First-principles data

Compound & Space group & Case & Method & Remark & Result \\
\hline
diamond cubic Si & Fd-3m & Sc on Si's site, net spin 0 μB at charge +1 and 1 μB at charge 0, in a metastable form at charge +1 & hybrid DFT (HSE06) & a lower electronic state was found; one charge would lose its carrier to a band; other motions may carry the capture; one vibration describes it poorly; such barriers missed their lab check, and real ones can be far lower & activation barrier for capture of an electron at charge +1, Marcus model 1.13 eV \\
monoclinic hafnium(IV) oxide & - & Fe-on-Hf substitution, μ$_{tot}$(q = -1) = 5 μB, μ$_{tot}$(q = -2) = 4 μB & HISS & such barriers missed their lab check, and real ones can be far lower & activation barrier for capture of an electron at charge -1, Marcus model 0.69 eV \\
4H-SiC & P63mc & Ca on Si's site, on the quasi-cubic site of Si, net spin 2 μB at charge 0 and 1 μB at charge -1 & hybrid DFT (HSE06) & the spin is unsure; the carrier changes its orbital on the way; such barriers missed their lab check, and real ones can be far lower & activation barrier for capture of an electron at charge 0, Marcus model 1.92 eV; hole capture barrier from Marcus theory (initial charge state -1) 0.33 eV \\
wurtzite GaN & P63mc & K on Ga's site, net spin 2 μB at charge 0 and 1 μB at charge -1 & hybrid DFT (HSE06) & the spin is unsure; the carrier changes its orbital on the way; such barriers missed their lab check, and real ones can be far lower & activation barrier for capture of an electron at charge 0, Marcus model 0.87 eV; hole capture barrier from Marcus theory (initial charge state -1) 0.13 eV \\
beta-gallium sesquioxide & C2/m & Tc-on-Ga substitution, on Ga bonded to 6 O at 2.00 Å on average, magnetization 2 μB per cell at charge +2 and 3 μB per cell at charge +1 & DD-r²SCAN & the host also self-traps holes; such barriers missed their lab check, and real ones can be far lower & hole capture barrier from Marcus theory (initial charge state +1) 0.01 eV \\
alpha-aluminum(III) oxide & - & O vacancy, μ$_{tot}$(q = +2) = 0 μB, μ$_{tot}$(q = +1) = 1 μB & DD-r²SCAN & such barriers missed their lab check, and real ones can be far lower & activation barrier for capture of an electron at charge +2, Marcus model 2.43 eV; classical barrier to hole trapping by the defect in charge state +1, from configuration-coordinate curves 1.40 eV; hole capture barrier from Marcus theory (initial charge state +1) 1.30 eV \\
alpha-quartz SiO2 & P3221 & Fe on Si's site, net spin 4 μB at charge 0 and 5 μB at charge -1, in a metastable form at charge -1 & HISS & such barriers missed their lab check, and real ones can be far lower & hole capture barrier from Marcus theory (initial charge state -1) 0.25 eV \\
β-trisilicon tetranitride & - & Pt in an interstitial position, μ$_{tot}$(q = +1) = 1 μB, μ$_{tot}$(q = 0) = 0 μB & DFT (r2SCAN) & other motions may carry the capture; the carrier changes its orbital on the way; one vibration describes it poorly; such barriers missed their lab check, and real ones can be far lower & activation barrier for capture of an electron at charge +1, Marcus model 1.39 eV \\